Simulation summary

crystal & case & theory & remark & result \\
\hline
Si0.5Ge0.5(100)-(2×1), with one H on each dimer atom, then modified (added O: 1.6 per nm²) & recoil ejection of SiO2 from the surface, kick along the outward normal to the group SiO2 as a whole with ligands that it shared with its neighbours, which has 1 Si-Si, 1 Si-Ge and 2 O-Si bonds to the surface and whose Si lies 2.70 Å below the highest atom, 1.22 nm² cell at 0 K, one trajectory after a recoil of 13.35 eV & r2SCAN molecular dynamics & - & polar emission angle of SiO on clearing the surface 46 °; surface-parallel component of the SiO translational energy at escape 0.54 eV; internal kinetic energy of SiO at the moment of escape 0.19 eV; total kinetic energy of the slab atoms at the moment the SiO comes clear 1.95 eV; maximum atomic displacement in the slab as the SiO clears the surface 1.30 angstrom \\
rearranged amorphous InGaZnO$_4$ with OH, then modified by adding 0.9 HF per nm² & recoil ejection of GaF from the surface, 13.96 eV of recoil energy imparted along the outward normal to the entire GaF moiety, attached via 4 Ga–O bonds with its Ga lying 1.70 Å beneath the topmost atom, 1.16 nm² simulation cell, 0 K, single run & r2SCAN molecular dynamics & a learned potential made the glass & polar emission angle of GaFO(OH) on clearing the surface 21 °; surface-parallel component of the GaFO(OH) translational energy at escape 0.29 eV; internal kinetic energy of GaFO(OH) at the moment of escape 0.80 eV; total kinetic energy of the slab atoms at the moment the GaFO(OH) comes clear 1.91 eV; maximum atomic displacement in the slab as the GaFO(OH) clears the surface 3.21 angstrom \\
amorphous HfO$_2$ slab, bare before O was replaced by 2 Cl at 0.8 per nm² & recoil ejection of HfCl from the surface, collective outward surface-normal recoil of 20.46 eV on HfCl with its co-shared ligands, 5 Hf-O and 1 Cl-Hf substrate bonds, Hf 1.50 Å below the highest atom, 1.19 nm² cell, 0 K, one trajectory & r2SCAN molecular dynamics & a learned potential made the glass & polar emission angle of HfClO$_2$ on clearing the surface 34 °; surface-parallel component of the HfClO$_2$ translational energy at escape 0.74 eV; internal kinetic energy of HfClO$_2$ at the moment of escape 1.42 eV; total kinetic energy of the slab atoms at the moment the HfClO$_2$ comes clear 1.99 eV; maximum atomic displacement in the slab as the HfClO$_2$ clears the surface 0.89 angstrom \\
initially clean asymmetric-dimer Si(100)-p(2×2) with HBr added to a coverage of 6.8 × 10¹⁴ cm⁻² & recoil ejection of Br from the surface, single trajectory, topmost Br bonded to 1 surface Si atom and given 4.076 eV of kinetic energy along the outward normal, 1.18 nm² supercell, T = 0 K & r2SCAN molecular dynamics & may be off, as the trajectory didn't conserve energy well & polar emission angle of Br$_2$(SiH) on clearing the surface 27 °; surface-parallel component of the Br$_2$(SiH) translational energy at escape 0.02 eV; internal kinetic energy of Br$_2$(SiH) at the moment of escape 0.39 eV; total kinetic energy of the slab atoms at the moment the Br$_2$(SiH) comes clear 0.43 eV; maximum atomic displacement in the slab as the Br$_2$(SiH) clears the surface 0.98 angstrom \\